Calculations on O at an interstitial site in cubic CoSi₂ (Fm3̄m, #225) (another low site, O next to 2 Si and 2 Co, 1.33 Å from the nearest ideal Si site) with DFT (r2SCAN) yield a vibrational energy ħω of O in the fixed host (lowest of three modes) of 18 meV, a vibrational energy ħω of O in the fixed host (middle of three modes) of 62 meV and a vibrational energy ħω of O in the fixed host (highest of three modes) of 108 meV.